When gaseous CFCl2Br (name: bromodichlorofluoromethane) is calculated with binary-encounter-Bethe (BEB) theory on G0W0 levels//ωB97X-D3(BJ) (remark: this method missed its lab check), the peak total electron-impact ionization cross section is 13.1 Å².
When gaseous SiBr2I2 (name: dibromodiiodosilane) is calculated with binary-encounter-Bethe (BEB) theory on G0W0 levels//ωB97X-D3(BJ) (remark: this method missed its lab check), the peak total electron-impact ionization cross section is 22.2 Å².